First-principles data

Q: What does HSE06 give for a Cl-on-P substitution in zincblende gallium phosphide [#216] (remark: a further charge may be stable)?
A: The highest stable charge state is 2 e.

Task: estimate the r²SCAN with HSE06 band edges result for Cr on Ta's site in B-Ta2O5 [C2/c] (remark: a further charge may be stable; this method missed its lab check).
Answer: highest stable charge state 1 e and minimum stable charge state -2 e

Q: What does r²SCAN with HSE06 band edges give for the As interstitial in cubic yttrium oxide (remark: a lower state may be missing; a further charge may be stable)?
A: The highest stable charge state is 5 e and the minimum stable charge state is -3 e.

Task: estimate the HSE06 result for the H interstitial in zincblende indium arsenide [#216] (remark: this method missed its lab check).
Answer: highest stable charge state 1 e and minimum stable charge state 0.00 e

Task: estimate the HSE06 result for a Zr-on-Ba substitution in tetragonal barium titanate (remark: the perfect host is probably unstable at 0 K; a further charge may be stable).
Answer: highest stable charge state 2 e and minimum stable charge state 0.00 e

Task: estimate the HSE06 result for the Ni interstitial in cubic strontium titanate (remark: a lower state may be missing; a further charge may be stable; this method missed its lab check).
Answer: highest stable charge state 4 e and minimum stable charge state 0.00 e

Task: estimate the r²SCAN+rVV10 with HSE06 band edges result for a La-on-As substitution in alpha-arsenic triselenide (4e Wyckoff site, 3 Se neighbours, mean distance 2.42 Å) (remark: a further charge may be stable).
Answer: highest stable charge state 2 e and minimum stable charge state 0.00 e

Q: What does HSE06 give for a Cl-on-O substitution in ferroelectric lithium tantalate (remark: a further charge may be stable; this method missed its lab check)?
A: The highest stable charge state is 1 e and the minimum stable charge state is 0.00 e.

Task: estimate the HSE06 result for the Pt interstitial in zincblende indium phosphide [#216] (remark: a lower state may be missing; a further charge may be stable; this method missed its lab check).
Answer: highest stable charge state 1 e and minimum stable charge state 0.00 e

Task: estimate the HSE06 result for a Co-on-Si substitution in 4H-silicon carbide (substitutional site 2b, coordination number 4 with C ligands, mean bond length at the site 1.89 Å) (remark: this method missed its lab check).
Answer: highest stable charge state 1 e and minimum stable charge state -2 e

Task: estimate the DD-RSH-CAM result for a Be-on-Si substitution in zincblende Ge0.5Si0.5 (remark: a further charge may be stable).
Answer: highest stable charge state 0.00 e and minimum stable charge state -2 e

Task: estimate the DD-RSH-CAM result for a Ga-on-Nb substitution in zeta-niobium pentoxide (remark: a further charge may be stable).
Answer: highest stable charge state 0.00 e and minimum stable charge state -2 e